Simulation summary

crystal; symmetry; theory; remark; energy of mixing from SnSi4Ge5 and SnSi4C5 in the Imm2 structure [meV/atom]
SnSi4Ge2C3; Cm, No. 8; vdW-DF3-opt1; doubtful: it includes the strain energy of another functional's geometry; 278.4